Computed values

Cl interstitial in an amorphous Ga-Zn mixed oxide (Ga:Zn = 5:1 by moles of metal), site that at charge -1 holds Cl as chloride bridging one Ga cation at 2.30 Å and two Zn cations at 2.33 and 2.81 Å, Fermi energy at the conduction band bottom, half of one Cl₂ molecule as reference | DD-PBE0 (remark: a learned potential made the glass; not checked against measurements; one site in one model; includes a lasting rearrangement of the glass) | energy required to form the defect in charge state -1 -1.49 eV
polar Pca2₁ phase of HfO₂ with 6.25 cat.% Al and 6.25 cat.% Ta, (001)-oriented film, ε = 0% (biaxial), one Hf₂₈Al₂Ta₂O₆₄ special quasirandom structure, monodomain, x1 along the long cell axis, x3 along P referenced to fluorite | r²SCAN (remark: not checked against measurements) | clamped-film piezoelectric coefficient d33,f along the film normal -3.84 pm/V